Computed values

Task: estimate the vdW-DF2 result for pyrochlore Ti₂Lu₂O₇ (pressure: 8 GPa).
Answer: effective mass of electrons 1.05 mₑ

Task: estimate the DFT (LDA) result for SnZnBeGeP₄ (space group I4̄) ([001], [110] shear strain component = +1.5%).
Answer: effective mass of electrons 0.43 mₑ

Task: estimate the PBE+D3 result for orthorhombic SiS₂ (space group Ibam) (uniaxially strained by -2.25% along [010], zero transverse strain).
Answer: effective mass of electrons 0.94 mₑ

Task: estimate the DFT-PBE result for ZnNaHCl₂ (space group Pmmm) (pressure: 10 GPa).
Answer: effective mass of electrons 0.72 mₑ

Q: What does DFT-PBE give for Cd5S3Se2 (space group R3m)?
A: The effective mass of electrons is 0.09 mₑ.

Q: What does DFT-PBEsol give for a sheet of WSSe (biaxial strain ε_∥ = +1.6%)?
A: The effective mass of electrons is 0.34 mₑ.

Q: What does DFT-PBEsol give for Ga2ScAlO6 (space group R-3)?
A: The effective mass of electrons is 0.39 mₑ.

Q: What does PBE+D3(BJ) give for PtSn₂S₅Se (space group P3m1)?
A: The effective mass of electrons is 0.38 mₑ.

Task: estimate the PBEsol+D3 result for LiInSe2 (space group Pna21) (-3% biaxial strain in the (010) plane, other dimensions held).
Answer: effective mass of electrons 0.21 mₑ

Task: estimate the PW91 result for AgInPt3O8 (space group R3m).
Answer: effective mass of electrons 0.52 mₑ

Task: estimate the DFT-PBE result for Mg2GeSiO6 (space group R3).
Answer: effective mass of electrons 0.41 mₑ

Task: estimate the DFT (r2SCAN) result for Ba2TiSnO6 (space group P4/mmm) (remark: doubtful).
Answer: effective mass of electrons 0.73 mₑ

Q: What does DFT (r2SCAN) give for LiGaMo2O8 (space group P-1) (-3.6% biaxial strain in the (010) plane, other dimensions held)?
A: The effective mass of electrons is 5.54 mₑ.

Q: What does DFT (LDA) give for ordered In₀.₈Ga₀.₂P (space group I4̄m2)?
A: The effective mass of electrons is 0.05 mₑ.

Task: estimate the GLLB-SC result for Al₂InPAs₂ (space group I4̄m2) (pressure: 2 GPa) (remark: doubtful).
Answer: effective mass of electrons 0.34 mₑ

When unstrained AlAs (F-43m) is measured, the electron mass is 0.35 m_e (density-of-states, approximate).
Task: estimate the DFT-PBEsol result for zinc-blende AlAs (space group F-43m) (-1% biaxial strain in the (001) plane).
Answer: effective mass of electrons 0.31 mₑ

Q: What does DFT-PBEsol give for AlGa₂Sc₃N₆ (space group Cm)?
A: The effective mass of electrons is 0.32 mₑ.

Q: What does MS2 give for Ruddlesden-Popper ZrSr₂O₄ (space group I4/mmm) (pressure: 4 GPa) (remark: doubtful)?
A: The effective mass of electrons is 0.51 mₑ.

Task: estimate the SCAN result for kyawthuite (BiSbO₄).
Answer: effective mass of electrons 0.68 mₑ

Task: estimate the DFT (r2SCAN) result for ScInGa2O6 (space group R3).
Answer: effective mass of electrons 0.31 mₑ

Task: estimate the DFT-PBEsol result for NaLi2Sc3N3Cl3 (space group Cm) (+2.4% biaxial strain in the (010) plane) (remark: doubtful).
Answer: effective mass of electrons 0.91 mₑ

Task: estimate the DFT (r2SCAN) result for Ti₂AlCuO₆ (space group R3) (remark: doubtful).
Answer: effective mass of electrons 3.20 mₑ

Q: What does DFT (LDA) give for MgPbSeTe (space group P3m1) (pressure: 1.5 GPa)?
A: The effective mass of electrons is 0.35 mₑ.

Task: estimate the DFT-PBEsol result for SnGe₂SiO₈ (space group Pmmm).
Answer: effective mass of electrons 0.22 mₑ